Crystal	Symmetry	Functional	Result
PdCu5	Amm2	r²SCAN	reflectance (450 nm) 59 %; reflectance (550 nm) 64 %; reflectance (633 nm) 68 %; reflectance (650 nm) 68 %
Rh6In5Al	Cmmm	r²SCAN	states at the Fermi level 0.54 per eV per atom
GdNiP	P63/mmc	r²SCAN	permittivity at 633 nm (ε1) 2.6; permittivity at 633 nm (ε2) 11
Cu(SO2)2(PF6)2	Fdd2	HSE	calculated band gap 4.3 eV
HoPSe4	P-1	r2SCAN+rVV10	mean Bader basin volume (Ho) 16.2 Å³; mean Bader basin volume (P) 14.5 Å³; mean Bader basin volume (Se) 32.3 Å³
NaTaSiO5	C2/c	r2SCAN shifted to the HSE06 gap	refractive index at long wavelengths 1.83; electronic permittivity 3.34; refractive index at 589 nm 1.86; birefringence at long wavelengths 0.098; birefringence at 589 nm 0.109; Abbe number 36
Nb9Ni4Si	I4/mcm	r²SCAN	states at the Fermi level per eV per atom of its element (Nb 4d) 0.95; states at the Fermi level per eV per atom of its element (Ni 3d) 0.79; states at the Fermi level per eV per atom of its element (Si 3p) 0.075
CmBr2Cl6	P-1	r2SCAN+rVV10	nearest neighbours (Br–Cl) 2.23 Å; nearest neighbours (Cm–Cl) 2.56 Å; nearest neighbours (Cl–Cl) 2.65 Å